First-principles data

At the hybrid DFT (HSE06) level, the (0001) surface of BaPb3 [R-3m] (14.3 Å film) (remark: doubtful) shows a density of states within about 0.2 eV of the Fermi level of 0.418 states/eV per atom. According to r2SCAN+SOC, MgHfZn (100) [P4/nmm] (d_slab = 9.6 Å) has a density of states within about 0.2 eV of the Fermi level of 0.582 states/eV per atom.